compound & symmetry & system & functional & result \\
\hline
Fe$_2$CoPt & P2/m & - & PET-OMat-S (machine-learned potential) & lowest optical phonon at the zone centre (negative if imaginary) 77.74 cm⁻¹ \\
α-germanium telluride & - & +1.6% biaxial strain in the (11-20) plane & GGA-PBEsol & lowest optical phonon at the zone centre (negative if imaginary) 78.32 cm⁻¹ \\
Ag$_3$Cu$_3$Sn$_2$ & R-3m & - & MACE-MPA-0 (machine-learned potential) & lowest optical phonon at the zone centre (negative if imaginary) 37.93 cm⁻¹ \\
KMgSb & P4/nmm & on the lattice of KMgBi & GGA-PBEsol & lowest optical phonon at the zone centre (negative if imaginary) 73.36 cm⁻¹ \\
RuNi$_3$Si$_4$ & Pm & - & GFN1-xTB (tight binding) & lowest optical phonon at the zone centre (negative if imaginary) 82.47 cm⁻¹ \\
Ca$_2$OsH$_6$ & Fm-3m & +1% biaxial strain in the (110) plane & GGA-PBE & lowest optical phonon at the zone centre (negative if imaginary) 152.8 cm⁻¹ \\
PbZr$_3$O$_4$F$_6$ & Fm-3m & at 4 GPa & GGA-PBEsol & lowest optical phonon at the zone centre (negative if imaginary) 61.04 cm⁻¹ \\
Cs$_4$Sn$_3$S$_3$ & Fmm2 & - & PET-OMat-S (machine-learned potential) & lowest optical phonon at the zone centre (negative if imaginary) -26.33 cm⁻¹ \\
ordered In$_{0.25}$Al$_{0.75}$N & P3m1 & at 8 GPa & GGA-PBEsol & lowest optical phonon at the zone centre (negative if imaginary) 89.53 cm⁻¹; mean electronic relative permittivity 5.261 \\
titanium aluminide (TiAl) & P-6m2 & at 8 GPa & SevenNet-0 (machine-learned potential) & lowest optical phonon at the zone centre (negative if imaginary) 136.0 cm⁻¹ \\
Ti$_3$InN$_4$ & Pm-3m & - & GFN1-xTB (tight binding) & lowest optical phonon at the zone centre (negative if imaginary) 63.63 cm⁻¹ \\
Ga2AlP2Sb & Imm2 & - & DFT-LDA & lowest optical phonon at the zone centre (negative if imaginary) 68.56 cm⁻¹ \\